Calculated properties

* HfPd2Cu in I4/mmm, no. 139: DFT-r2SCAN ρλ perpendicular to the c-axis 15.61 10⁻¹⁶ Ω m², ρλ along the c-axis 11.50 10⁻¹⁶ Ω m²
* ScHfN in P-6m2, no. 187: DFT-PBEsol ρλ perpendicular to the c-axis 25.36 10⁻¹⁶ Ω m², ρλ along the c-axis 36.41 10⁻¹⁶ Ω m², ν (Hill average) 0.251, isotropic aggregate VP 5.305 km/s, transverse elastic wave velocity in the polycrystal 3.060 km/s, elastic-constant Debye temperature TD 409.6 K
* TiCu2Ir in P4mm, no. 99, cell parameters taken from TiCu2Al: DFT-PBEsol ρλ perpendicular to the c-axis 10.67 10⁻¹⁶ Ω m², ρλ along the c-axis 10.15 10⁻¹⁶ Ω m²
* NbRuCu in I4mm, no. 107: DFT-r2SCAN ρλ perpendicular to the c-axis 23.95 10⁻¹⁶ Ω m², ρλ along the c-axis 20.94 10⁻¹⁶ Ω m²
* ScTaO2 in R3m, no. 160, cell parameters taken from ScTaN2: DFT-r2SCAN ρλ perpendicular to the c-axis 14.35 10⁻¹⁶ Ω m², ρλ along the c-axis 15.54 10⁻¹⁶ Ω m²
* tungsten phosphide in P-6m2, no. 187: DFT-PBEsol ρλ perpendicular to the c-axis 11.90 10⁻¹⁶ Ω m², ρλ along the c-axis 8.085 10⁻¹⁶ Ω m², relative energy E_rel (reference: Pnma structure) -25.48 meV/atom
* In2NAs in R3m: DFT-PBEsol ρλ perpendicular to the c-axis 41.12 10⁻¹⁶ Ω m², ρλ along the c-axis 85.33 10⁻¹⁶ Ω m²
* CuAu in P-3m1, no. 164: DFT-r2SCAN ρλ perpendicular to the c-axis 7.232 10⁻¹⁶ Ω m², ρλ along the c-axis 11.65 10⁻¹⁶ Ω m²
* Y2LiSn in P4/mmm: GAM (remark: doubtful: it relaxed to a cell whose proportions differ from the given one's by over 8%) ρλ perpendicular to the c-axis 16.06 10⁻¹⁶ Ω m², ρλ along the c-axis 17.34 10⁻¹⁶ Ω m²
* Au2Ag3In in P-6m2: DFT-PBEsol ρλ perpendicular to the c-axis 10.63 10⁻¹⁶ Ω m², ρλ along the c-axis 12.19 10⁻¹⁶ Ω m², ν (Hill average) 0.408, isotropic aggregate VP 3.381 km/s, transverse elastic wave velocity in the polycrystal 1.333 km/s, elastic-constant Debye temperature TD 172.6 K
* LaPd2Ga in R-3m, on the lattice of LaPd2Sn: DFT-PBEsol ρλ perpendicular to the c-axis 9.975 10⁻¹⁶ Ω m², ρλ along the c-axis 25.76 10⁻¹⁶ Ω m²
* body-centered tetragonal indium, +1% [001] uniaxial strain: PBEsol+D3(BJ) ρλ perpendicular to the c-axis 7.186 10⁻¹⁶ Ω m², ρλ along the c-axis 6.525 10⁻¹⁶ Ω m²
* ScYPt2 in P4/mmm: DFT-r2SCAN ρλ perpendicular to the c-axis 8.946 10⁻¹⁶ Ω m², ρλ along the c-axis 8.970 10⁻¹⁶ Ω m²
* BaCu2Ni in R3m, on the lattice of BaIr2Ni: DFT-r2SCAN ρλ perpendicular to the c-axis 10.82 10⁻¹⁶ Ω m², ρλ along the c-axis 34.21 10⁻¹⁶ Ω m²
* NbNi in P4/mmm, no. 123: AM05 ρλ perpendicular to the c-axis 5.960 10⁻¹⁶ Ω m², ρλ along the c-axis 6.175 10⁻¹⁶ Ω m²
* PtRu in R-3m: DFT-PBEsol ρλ perpendicular to the c-axis 4.280 10⁻¹⁶ Ω m², ρλ along the c-axis 3.765 10⁻¹⁶ Ω m²
* bcc tungsten, +1% [111] uniaxial strain: TM ρλ perpendicular to the c-axis 8.887 10⁻¹⁶ Ω m², ρλ along the c-axis 8.995 10⁻¹⁶ Ω m², E_strained − E_unstrained 1.502 meV/atom, uniaxial tensile stress (negative in compression) 3.474 GPa
* Ni3Sn in I4/mmm, no. 139: SOGGA ρλ perpendicular to the c-axis 12.56 10⁻¹⁶ Ω m², ρλ along the c-axis 6.008 10⁻¹⁶ Ω m², relative energy E_rel (reference: Pm-3m structure) 23.33 meV/atom
* TaAgGa in P4/nmm, no. 129: DFT-PBEsol ρλ perpendicular to the c-axis 9.798 10⁻¹⁶ Ω m², ρλ along the c-axis 43.05 10⁻¹⁶ Ω m², ν (Hill average) 0.386, isotropic aggregate VP 3.870 km/s, transverse elastic wave velocity in the polycrystal 1.669 km/s, elastic-constant Debye temperature TD 219.6 K
* ordered Ti0.5Hf0.5Ir in P4/mmm, no. 123: DFT-r2SCAN ρλ perpendicular to the c-axis 13.46 10⁻¹⁶ Ω m², ρλ along the c-axis 9.063 10⁻¹⁶ Ω m²
* Ti2AlC in R3m: DFT-r2SCAN ρλ perpendicular to the c-axis 13.68 10⁻¹⁶ Ω m², ρλ along the c-axis 114.4 10⁻¹⁶ Ω m²
* Y3Pd2Al in P4/mmm, no. 123: DFT-PBEsol ρλ perpendicular to the c-axis 13.34 10⁻¹⁶ Ω m², ρλ along the c-axis 14.75 10⁻¹⁶ Ω m², ν (Hill average) 0.323, isotropic aggregate VP 4.457 km/s, transverse elastic wave velocity in the polycrystal 2.277 km/s, elastic-constant Debye temperature TD 273.1 K
* Ti2AlN in R3m: DFT-r2SCAN ρλ perpendicular to the c-axis 12.70 10⁻¹⁶ Ω m², ρλ along the c-axis 19.28 10⁻¹⁶ Ω m²
* elemental silver in Fm-3m, no. 225, (111) in-plane biaxial strain of +3%: DFT (LDA) ρλ perpendicular to the c-axis 8.902 10⁻¹⁶ Ω m², ρλ along the c-axis 8.439 10⁻¹⁶ Ω m²